DFT results

GGA-PBE run on Ga3AlO6 (Cm), -0.75% uniaxial strain along [001] finished: mean electron effective mass = 0.26 m_e
SCAN run on MgSn5O6 (#99), +2.25% biaxial strain in the (001) plane, other dimensions held finished: mean electron effective mass = 0.40 m_e